Simulation summary

* aqueous conversion of [Ga(C4H2O4)(H2O)4]⁺ (octahedral, singlet, ligand bound by 2 carboxyl O) to [Ga(C4H2O4)(H2O)5]⁺ (octahedral, singlet, ligand bound by 1 carboxyl O), balanced by liquid water; ligand, in any protonation state: maleate: PBE0-D3(BJ)/SMD//B3LYP-D4 with no outer waters (remark: not checked against measurements) standard Gibbs energy change at 25 °C 2.1 kJ/mol
* tetragonal ordered Ge0.25Si0.75 (space group P-4m2), Pb_Si center, an ordered alloy, on the 2g site with 2 Si + 2 Ge neighbours at a mean 2.38 Å: HSE06 distance from the Pb atom to its nearest neighbour, Si (charge 0) 2.57 Å, displacement of the Pb atom from the lattice site (charge 0) 0.01 Å